Computed values

[SevenNet-0 (machine-learned potential)] Cu3Co (Pmmm, orthorhombic): lowest Γ-point phonon frequency excluding acoustic modes (imaginary reported as negative) = 94.34 cm⁻¹
[PBEsol] Mg2LaZn2 (I4/mmm, tetragonal), -3% biaxial strain in the (110) plane, other dimensions held (remark: without LO-TO splitting): top zone-centre optical mode = 304 cm⁻¹
[PBEsol] ZnSiPAs (I2_12_12_1, orthorhombic) (remark: without LO-TO splitting): top zone-centre optical mode = 459 cm⁻¹
[r2SCAN] Ir2PbGe (P-6m2, hexagonal) (remark: doubtful): density of states within about 0.4 eV of the Fermi energy = 0.408 states/eV per atom
[r2SCAN+SOC] Ta2TiCo9 (P-3m1), +3% biaxial strain in the (0001) plane: density of states within about 0.4 eV of the Fermi energy = 0.986 states/eV per atom, E_strain = 33.28 meV/atom, average in-plane stress (tensile positive) = 14.71 GPa
[HSE06] LiMoOsAl (F-43m, cubic), -1.2% biaxial strain in the (001) plane (remark: without LO-TO splitting): top zone-centre optical mode = 492 cm⁻¹
[PBEsol] CaZrCo2 (P4/mmm), on the lattice of CaZrIr2: lowest Γ-point phonon frequency excluding acoustic modes (imaginary reported as negative) = 99.17 cm⁻¹
[PBEsol] CdMgS2 (Pmn2_1, orthorhombic) (remark: without LO-TO splitting): top zone-centre optical mode = 347 cm⁻¹
[PET-OMat-S (machine-learned potential)] V2Al (Cmcm, orthorhombic): lowest Γ-point phonon frequency excluding acoustic modes (imaginary reported as negative) = 141.5 cm⁻¹
[HSE06] Mo3Co2Ni (P-6m2, hexagonal): magnetic moment = 0.5 Bohr magnetons per atom
[HSE06] LuScSi (I4/mmm, tetragonal): density of states within about 0.2 eV of the Fermi energy = 0.693 states/eV per atom
[OFR2] B27 iron monoboride: computed band gap Eg = 0.0 eV; vs experiment: band gap 0 eV (a metal, no gap)
[PBEsol] Zn2SnSiN4 (I-4, tetragonal), +1% biaxial strain in the (001) plane: lowest Γ-point phonon frequency excluding acoustic modes (imaginary reported as negative) = 157.1 cm⁻¹, average ε∞ = 6.349, static refractive index n(0) averaged over directions = 2.520
[r2SCAN] Na2GeBr2Cl2 (Cmmm, orthorhombic), +3% uniaxial strain along [010], other dimensions held: computed Eg^dir = 3.344 eV
[Stillinger-Weber (force field)] CdHg5Te6 (P3m1, trigonal), +0.8% uniaxial strain along [0001]: E_strain = 0.326 meV/atom, axial stress under uniaxial loading (tensile positive) = 0.409 GPa
[PBEsol] YHf2N3 (I4/mmm, tetragonal): C33 = 543.8 GPa, C44 = 149.0 GPa, VRH Poisson's ratio = 0.219, longitudinal wave speed cL in a polycrystal = 6.487 km s⁻¹, transverse acoustic velocity vT in polycrystalline form = 3.891 km s⁻¹, Debye temperature ΘD from the average sound velocity = 556.5 K
[r2SCAN] BeHgZnTe3 (Imm2, orthorhombic): V/N = 29 A^3/atom
[r2SCAN] BaScAgSe3 (Cmcm), on the lattice of BaYAgSe3 (remark: without LO-TO splitting): top zone-centre optical mode = 214 cm⁻¹
[r2SCAN] Mn3Al (Fm-3m, cubic) (remark: not the ground state; doubtful): lowest Γ-point phonon frequency excluding acoustic modes (imaginary reported as negative) = 209.1 cm⁻¹
[TM] Ti2IrCu5 (C222, orthorhombic): ΔEf = -0.2 eV/atom
[PBEsol] InGa3P2Sb2 (P3m1, trigonal): lowest Γ-point phonon frequency excluding acoustic modes (imaginary reported as negative) = 36.19 cm⁻¹
[PBEsol] kesterite-type Li2CuPS4: Debye temperature ΘD from the average sound velocity = 338.1 K
[HISS] Rb5NaSOTe (P4mm, tetragonal): effective mass of electrons = 0.45 m_e
[HSE06+D3(BJ)] TiMo3S5Te3 (P3m1) (remark: without LO-TO splitting): top zone-centre optical mode = 473 cm⁻¹